Simulation summary

We ran r2SCAN on Tm2YbS4 (Pnma) and found that its formation energy from the elements is -2.43 eV atom⁻¹.
We ran r2SCAN+rVV10 on triclinic ScVWO7 (P-1) and found that its magnetic moment per atom is 0.00 μB/atom.